DFT results

AlCrS3 (space group Pnma), at 300 K
functional: r²SCAN
median group velocity of heat-carrying phonons along the direction of highest thermal conductivity: 2.7 km s⁻¹
κ-weighted median phonon lifetime for transport along the most conductive direction: 22 ps

SrPtIrO6 (space group P312), at 300 K
functional: r²SCAN
median velocity of phonons carrying heat along the worst-conducting direction: 1.3 km s⁻¹
median relaxation time τ of the heat carriers in the most thermally resistive direction: 17 ps

hollandite-type BaRu6O12, at a temperature of 300 K
functional: r²SCAN
median velocity of phonons carrying heat along the worst-conducting direction: 1.9 km s⁻¹
median relaxation time τ of the heat carriers in the most thermally resistive direction: 22 ps

Zn3InAlO6 (space group R3m), at a temperature of 300 K
functional: r²SCAN
median group velocity of heat-carrying phonons along the direction of highest thermal conductivity: 2.4 km s⁻¹
κ-weighted median phonon lifetime for transport along the most conductive direction: 34 ps